monoclinic FrAsSe₃ (P2₁), neutral antisite Se on the As sublattice (Se(As)), 30-atom supercell, referenced to the pure elements / r²SCAN / formation energy: 1.09 eV
BaPd6Si4 (P-6m2), neutral Pd vacancy (11-fold site), 33-atom cell, from the pure elements / PBEsol / formation energy: 2.15 eV